Calculations on YRbS<sub>2</sub> in R-3m with r²SCAN+rVV10 yield a ρ<sub>calc</sub> of 3.67 g/cm³, an energy relative to competing phases of -205 meV per atom and a cohesive energy per atom of 5.01 eV/atom.
With r²SCAN+rVV10, we obtain for cesium metaphosphate in P2<sub>1</sub>/c a ρ<sub>calc</sub> of 3.90 g/cm³, an energy relative to competing phases of -89 meV per atom and a cohesive energy per atom of 5.07 eV/atom.
With DFT-r2SCAN, we obtain for PaCuP2 in P3m1 a ρ<sub>calc</sub> of 7.15 g/cm³ and a cohesive energy per atom of 5.03 eV/atom.
With DFT-r2SCAN, we obtain for Zn<sub>2</sub>SrSi<sub>2</sub> in I4/mmm a ρ<sub>calc</sub> of 4.80 g/cm³, a cohesive energy per atom of 3.18 eV/atom and an electronic DOS g(E<sub>F</sub>) of 0.155 per eV per atom.
Calculations on ScRbOF<sub>2</sub> in P4/mmm with DFT-r2SCAN yield a ρ<sub>calc</sub> of 4.18 g/cm³, an energy relative to competing phases of 118 meV per atom and a cohesive energy per atom of 5.41 eV/atom.
With r²SCAN+rVV10, we obtain for Tl<sub>3</sub>PO<sub>3</sub>S in R-3 a ρ<sub>calc</sub> of 7.29 g/cm³, an energy relative to competing phases of 78 meV per atom and a cohesive energy per atom of 4.12 eV/atom.
Calculations on Rh<sub>3</sub>Ru<sub>3</sub>Ge<sub>8</sub> in C2 with DFT-r2SCAN yield a ρ<sub>calc</sub> of 8.98 g/cm³, a cohesive energy per atom of 5.12 eV/atom and an electronic DOS g(E<sub>F</sub>) of 0.43 per eV per atom.
With r²SCAN+D4, we obtain for MoPSe<sub>2</sub> in P-3m1 a ρ<sub>calc</sub> of 5.67 g/cm³ and an energy relative to competing phases of 19 meV per atom.
Calculations on Sr2IrTaO6 in P21/c with DFT-r2SCAN yield a ρ<sub>calc</sub> of 8.48 g/cm³, an energy relative to competing phases of 10 meV per atom and a cohesive energy per atom of 6.25 eV/atom.
With r²SCAN+rVV10, we obtain for Tl<sub>2</sub>Te<sub>2</sub>Br in I4/mmm a ρ<sub>calc</sub> of 7.30 g/cm³, an energy relative to competing phases of 24 meV per atom, a cohesive energy per atom of 2.71 eV/atom and an electronic DOS g(E<sub>F</sub>) of 0.19 per eV per atom.
Calculations on BaMgNi4P4 in P4/mmm with DFT-r2SCAN yield a ρ<sub>calc</sub> of 5.51 g/cm³, a cohesive energy per atom of 4.32 eV/atom and an electronic DOS g(E<sub>F</sub>) of 0.568 per eV per atom.
Calculations on ZnMn<sub>2</sub>H in I-4m2 with DFT-r2SCAN yield a ρ<sub>calc</sub> of 6.43 g/cm³, an energy relative to competing phases of 1 meV per atom, a cohesive energy per atom of 2.65 eV/atom and an electronic DOS g(E<sub>F</sub>) of 0.31 per eV per atom.
Calculations on RhMgH<sub>3</sub> in Pm-3m with DFT-PBEsol yield a ρ<sub>calc</sub> of 5.17 g/cm³ and an electronic DOS g(E<sub>F</sub>) of 0.13 per eV per atom.
With rev-vdW-DF2, we obtain for Bi<sub>2</sub>SeI in R-3m a ρ<sub>calc</sub> of 7.36 g/cm³, an energy relative to competing phases of 20 meV per atom and an electronic DOS g(E<sub>F</sub>) of 0.05 per eV per atom.
With DFT-r2SCAN, we obtain for PdGe in Pm-3m a ρ<sub>calc</sub> of 9.59 g/cm³, an energy relative to competing phases of 266 meV per atom, a cohesive energy per atom of 4.14 eV/atom and an electronic DOS g(E<sub>F</sub>) of 0.43 per eV per atom.
Calculations on ZnNa<sub>2</sub>Se<sub>2</sub> in Cmc2<sub>1</sub> with r²SCAN+rVV10 yield a ρ<sub>calc</sub> of 3.96 g/cm³, an energy relative to competing phases of 1 meV per atom and a cohesive energy per atom of 2.98 eV/atom.